ZrNi4P2 (P4_2/mnm); r2SCAN; shear modulus G: 91 GPa; modulus of elasticity in tension: 238 GPa
YTe2S (Cmcm); r2SCAN+D4; shear modulus G: 26 GPa; modulus of elasticity in tension: 65 GPa
FeNiP (P-62m); r2SCAN; shear modulus G: 78 GPa; modulus of elasticity in tension: 202 GPa
HfTi5N5 (Cm); r2SCAN; shear modulus G: 153 GPa; modulus of elasticity in tension: 378 GPa